Computed values

[HSE06] Ag2Y2SeSTe2 [No. 8]: ΔE_mix vs. R-3m YAgSeTe and R-3m YAgSTe = 9.367 meV/atom